Simulation summary

r²SCAN run on tetragonal BaGeLi2O4 (I-42m, #121) (remark: doubtful) finished: hole conductivity effective mass (directional harmonic mean) = 1.240 m_0
rVV10 run on monoclinic InSSb (C2/m, #12), atomically thin sheet, 4 layers finished: hole conductivity effective mass (directional harmonic mean) = 3.513 m_0
rVV10 run on GeI2 (P63mc) finished: hole conductivity effective mass (directional harmonic mean) = 1.833 m_0
r²SCAN+D3(BJ) run on Sb2Se3 (P21/c), sheet, 1 layer finished: hole conductivity effective mass (directional harmonic mean) = 0.452 m_0
DFT-LDA run on monoclinic I3NbTe (P2/c, #13), atomically thin sheet, 2 layers finished: hole conductivity effective mass (directional harmonic mean) = 0.993 m_0
GGA-PBEsol run on orthorhombic ordered Mg0.5Hg0.5Te (Pmn2_1, #31) finished: hole conductivity effective mass (directional harmonic mean) = 0.401 m_0, modulus of rigidity (Hill average) = 12.66 GPa, Hill-averaged Young's modulus = 34.24 GPa, ν_VRH = 0.352, longitudinal wave speed cL in a polycrystal = 3.073 km/s
GGA-PBEsol run on orthorhombic GePd3Si2TiZr2 (Imm2, #44) finished: hole conductivity effective mass (directional harmonic mean) = 0.685 m_0, median photon energy hν for optical transitions = 2.702 eV, alloy formation enthalpy from the Imm2 parent compounds Ti3Pd3GeSi2 and Zr3Pd3GeSi2 = 8.790 meV/atom
r²SCAN run on orthorhombic Cu2MgS2SiTe2 (Fmm2, #42) finished: hole conductivity effective mass (directional harmonic mean) = 0.478 m_0, modulus of rigidity (Hill average) = 26.58 GPa, Hill-averaged Young's modulus = 69.74 GPa, ν_VRH = 0.312, longitudinal wave speed cL in a polycrystal = 4.619 km/s, isotropic aggregate VS = 2.414 km/s
r²SCAN+D3(BJ) run on rhombohedral GeI2La2 (R-3m, #166), atomically thin sheet, 1 layer (remark: doubtful) finished: hole conductivity effective mass (directional harmonic mean) = 0.433 m_0
GGA-PBEsol run on monoclinic Ca4O5S3Sn2 (Pm, #6) (remark: doubtful) finished: hole conductivity effective mass (directional harmonic mean) = 0.778 m_0
GGA-PBEsol run on monoclinic BiO6ScSr2 (P2_1/c, #14) (remark: doubtful) finished: hole conductivity effective mass (directional harmonic mean) = 1.446 m_0
r²SCAN run on orthorhombic AgAu3C8K4 (Fmmm, #69) (remark: doubtful) finished: hole conductivity effective mass (directional harmonic mean) = 0.671 m_0
GGA-PBEsol run on trigonal BaO2Zn (P3_121, #152) finished: hole conductivity effective mass (directional harmonic mean) = 2.335 m_0, modulus of rigidity (Hill average) = 34.47 GPa, Hill-averaged Young's modulus = 92.07 GPa, elastic constant C11 = 138.0 GPa, elastic constant C12 = 76.79 GPa, elastic constant C13 = 70.07 GPa
rSCAN run on Cs2Na4CuAgO4 (Cmmm) (remark: doubtful) finished: hole conductivity effective mass (directional harmonic mean) = 3.124 m_0
r²SCAN+rVV10 run on tetragonal ordered Sr0.8Ca0.2S (I4/mmm, #139) finished: hole conductivity effective mass (directional harmonic mean) = 0.554 m_0
DFT-LDA run on Cs2CuAgO2 (Fmmm) (remark: doubtful) finished: hole conductivity effective mass (directional harmonic mean) = 3.008 m_0
TM run on GaAl4P4As (Cm) finished: hole conductivity effective mass (directional harmonic mean) = 0.359 m_0
GGA-PBEsol run on monoclinic ordered Cs0.5Rb0.5KPtTe2 (C2, #5) (remark: doubtful) finished: hole conductivity effective mass (directional harmonic mean) = 0.900 m_0
DFT-LDA run on Li2BaSiSTe2Se (Cm) finished: hole conductivity effective mass (directional harmonic mean) = 0.628 m_0, alloy formation enthalpy from the Cm parent compounds Li2BaSiSSe3 and Li2BaSiSTe3 = 2.544 meV/atom
MS2 run on orthorhombic ordered MgS0.6Te0.2Se0.2 (Imm2, #44) finished: hole conductivity effective mass (directional harmonic mean) = 0.410 m_0
mTASK run on tetragonal Br2Cl4Rb2Zr (I4/m, #87) (remark: doubtful) finished: hole conductivity effective mass (directional harmonic mean) = 2.813 m_0
rVV10 run on rhombohedral CrS2 (R3m, #160), atomically thin sheet, 2 layers finished: hole conductivity effective mass (directional harmonic mean) = 2.193 m_0
r²SCAN run on cubic S4SnZn3 (P-43m, #215) finished: hole conductivity effective mass (directional harmonic mean) = 0.809 m_0
r²SCAN+D4 run on GaTeSiAs (P3m1) finished: hole conductivity effective mass (directional harmonic mean) = 0.257 m_0